Calculated properties

Ga3AlN4 (I-42m), +2.4% biaxial strain in the (001) plane / DFT (PBEsol) (remark: without LO-TO splitting) / maximum zone-center phonon frequency (no LO-TO splitting): 679 cm⁻¹
AuLaO2 (R-3m) / DFT (r2SCAN) / atomic volume: 19.4 Å³/atom
B3P2Sb (Imm2, #44) / DFT (r2SCAN) / polycrystalline shear modulus in the Voigt-Reuss-Hill approximation: 137.9 GPa / Young's modulus (Voigt–Reuss–Hill average): 313.6 GPa / Poisson's ratio (Hill): 0.137 / calculated Vickers hardness (empirical relation): 20.83 GPa / aggregate compressional wave velocity VP: 8.608 km s⁻¹
CaMgVI6 (P312, #149), (0001) plane strained biaxially by +1% / r2SCANh / magnetization M: 0.33 μ_B/atom
ordered Hg0.5Cd0.5Te (Pmc2_1, #26) / DFT (r2SCAN) (remark: without LO-TO splitting) / maximum zone-center phonon frequency (no LO-TO splitting): 147 cm⁻¹
Ni5Au (P4/mmm, #123) / optB88-vdW / N(E) within ~0.2 eV of EF: 1.602 states/eV per atom / spin polarization near the Fermi level: -74.49 % / highest spin magnetic moment among all atomic sites: 0.606 μB
ordered SrZn1.5Cd0.5O3 (C2, #5) / DFT (r2SCAN) (remark: without LO-TO splitting) / maximum zone-center phonon frequency (no LO-TO splitting): 623 cm⁻¹
ordered Rb0.5Cs0.5ZnP (P-3m1, #164) / DFT (PBEsol) / softest optical mode frequency at q = 0 (negative if unstable): 47.33 cm⁻¹
ordered InSbTe1.5Se1.5 (Pm, #6) / HSE06+D3(BJ) / atomic volume: 27.5 Å³/atom
Cs2KAlH6 (Fm-3m, #225) / hybrid DFT (HSE06) / calculated direct band gap: 4.353 eV
Zr2TiTe6 (R-3) / rVV10 / E_form: -0.77 eV/atom
Ta3Pt4Cu (Pmmm, #47), lattice fixed to that of Ta3Ru4Cu / hybrid DFT (HSE06) / calculated band gap: 0.00 eV
RbMgN3O6 (R3, #146) / r2SCAN+D3(BJ)-ATM / total (electronic + ionic) dielectric constant: 6.5
ordered TlAgSe0.5Te0.5 (P-6m2, #187) / SCAN+rVV10 / atomic volume: 27.3 Å³/atom
Ba2MgMoO6 (Fm-3m) / DFT (PBEsol) / Poisson's ratio (Hill): 0.249 / aggregate compressional wave velocity VP: 6.246 km s⁻¹ / shear sound speed (polycrystalline): 3.611 km s⁻¹ / θD from the mean sound velocity: 507.0 K
Sc6Bi2SbS3 (C2/m, #12) / PET-MAD-S 1.6 (machine-learned potential) / bulk modulus: 76 GPa
ScAg2GaS4 (I-4) / hybrid DFT (HSE06) / atomic volume: 23.1 Å³/atom
ZrIrP (P-62m) / DFT (PBEsol) (remark: doubtful) / ab-plane electron-phonon resistivity at room temperature: 434.8 μΩ·cm / phonon-limited electrical resistivity ρc at room temperature: 330.3 μΩ·cm / electron-phonon interaction constant lambda: 2.760 / electron mean free path at room temperature: 0.967 nm
MgZn5O6 (P-3m1, #164), P = 3 GPa / mBEEF / atomic volume: 9.7 Å³/atom
TiMoC (R-3m, #166) / rev-vdW-DF2 / E_form: -0.47 eV/atom
Ba2CN2BrI (Cm, #8), P = 1.5 GPa / HSE06+BSE / ground-state direct-exciton binding energy: 1.180 eV / lowest optically allowed excitonic transition energy: 4.390 eV / refractive index n at 589 nm with electron-hole interaction: 2.079
TiAu2 (I4/mmm, #139) / DFT (PBEsol) (remark: doubtful: it relaxed to a cell whose proportions differ from the given one's by over 8%) / magnetization M: 0.10 μ_B/atom
PdPtNi2GeSi (P4mm, #99) / DFT (r2SCAN) / calculated band gap: 0.00 eV
TaWV4 (Cmmm, #65) / DFT (r2SCAN) / bulk modulus: 213 GPa